DFT results

Pd4Ca2Ge3 in No. 64 by r²SCAN => volume 18.0 Å³ per atom
corundum-type Ga2O3 by HSE06 => theoretical least direct gap 4.89 eV, density 6.47 g/cm³, energy above competing phases 29 meV/atom; vs lab value: smallest direct gap 5.32 eV (corundum), density 6.44 g/cm³ (α, X-ray density)
AlV4C3 MAX phase in No. 194, (10-10) slab by r²SCAN => work function 4.24 eV
Fe4MgCa in No. 216, double counting: fixed, bands: pbesol, kelvin: 600 by PBEsol+DMFT at 600 K with a fixed double counting, paramagnetic => paramagnet's gap by DMFT 0.0 eV, mass enhancement by DMFT 4.42, electronic heat capacity coefficient γ by DMFT, per formula unit 211.2 mJ/(mol K²), paramagnet's largest lasting local moment along one axis by DMFT 1.90 μB, largest instantaneous local moment along one axis by DMFT 2.39 μB